Computed values

Crystal & Space group & Case & Functional & Remark & Result \\
\hline
Ag4CuAl5 & P-6m2 & at 4.5 GPa & EAM (force field) & doubtful: it relaxed to a cell whose proportions differ from the given one's by over 8% & volume 15.7 Å³ per atom \\
SnBi2Te4 & - & sheet, on the lattice of GeBi2Te4 & DFT-LDA & - & min. optical phonon freq. at Γ (imag. as negative) 28.92 cm⁻¹ \\
CsAg2In2As3 & P-4m2 & +0.75% biaxial strain in the (001) plane & DFT (PBEsol) & - & lattice parameter along the a axis 4.447 Å; length of lattice vector c 10.63 Å; ρ$_{calc}$ 6.341 g/cm^3; mean nearest-neighbour (NN) spacing 2.792 Å; shortest In nearest-neighbour distance 2.739 Å; longest In bond length in the first coordination shell 3.158 Å \\
antiperovskite MgCNi$_{3}$ & - & - & DFT (PBE) & - & volume 11.1 Å³ per atom \\
Lu-Pt-Au-Ag compound Lu$_{4}$PtAuAg$_{2}$ & R-3m, No. 166 & - & PET-OMAD-S (machine-learned potential) & - & G$_{Hill}$ 34.57 GPa; aggregate Young's modulus Y (VRH) 92.67 GPa; elastic modulus C$_{11}$ 146.0 GPa; elastic modulus C$_{12}$ 74.84 GPa; elastic modulus C$_{13}$ 69.29 GPa; elastic modulus C$_{33}$ 152.9 GPa \\
AuAgIn & F-43m & - & PET-OMAD-S (machine-learned potential) & without LO-TO splitting & ω$_{max}$(Γ) 135 cm⁻¹ \\
ordered W$_{0.75}$Mo$_{0.25}$O$_{3}$ & P4mm, No. 99 & pressurized to 12 GPa & DFT-LDA & - & volume 12.9 Å³ per atom \\
SnSi4C5 & I-4m2 & -1.5% biaxial strain in the (100) plane & GFN1-xTB (tight binding) & - & directionally averaged hole effective mass (harmonic mean) 0.810 m_e; strain energy per atom 7.405 meV/atom; avg. in-plane stress (+ = tension) -6.918 GPa \\